Calculated properties

With r2SCAN, we obtain for Pd$_{2}$Pt$_{3}$Hg$_{2}$Bi$_{4}$ [R$\bar{3}$m] a bulk modulus K of 100 GPa.
With r²SCAN+rVV10, we obtain for SbO$_{2}$F [C2/c] a bulk modulus K of 77 GPa.
With r2SCAN, we obtain for V$_{3}$Ga$_{2}$N$_{2}$ [P$\bar{6}$m2] a bulk modulus K of 154 GPa.
Calculations on Ba3Sc10Ru8 [P4/mmm] with r2SCAN yield a bulk modulus K of 34 GPa.
Calculations on KBa3BiZn2Ge3O14 [P21] with r2SCAN yield a bulk modulus K of 64 GPa.
Calculations on Tl2Ba2O3 [R-3m] with r²SCAN+rVV10 yield a bulk modulus K of 44 GPa.
Calculations on Ti$_{2}$NiAg$_{2}$ [I4/mmm] with r2SCAN yield a bulk modulus K of 121 GPa.
Calculations on YZr$_{2}$N$_{3}$ [I4/mmm] with r2SCAN yield a bulk modulus K of 226 GPa.
With r2SCAN, we obtain for Na$_{2}$SrGeSb$_{2}$(PO$_{4}$)$_{6}$ [C2/c] a bulk modulus K of 50 GPa.
With r2SCAN, we obtain for LiTa6Nb12C15S6 [P-31m] a bulk modulus K of 129 GPa.
Calculations on Au$_{2}$TlAl$_{3}$ [R$\bar{3}$m] with r2SCAN yield a bulk modulus K of 56 GPa.
Calculations on ZnGa5ZrN7 [P21] with r2SCAN yield a bulk modulus K of 179 GPa.